formula	system	theory	Ir-O distance at the transition state (a bond that the reaction forms) [Å]	Ir-O distance at the transition state (a bond that the reaction breaks, shorter of two) [Å]	Ir-O distance at the transition state (a bond that the reaction breaks, longer of two) [Å]	lower bound on the transition state's imaginary frequency [cm-1]
Ir(111) with a terrace O density of 3.9 per nm²	etch step *IrO + *O → IrO2(g) (the Ir is an adatom, and takes O from the terrace), 1.02 nm² cell	r2SCAN+rVV10	2.46	2.64	3.71	219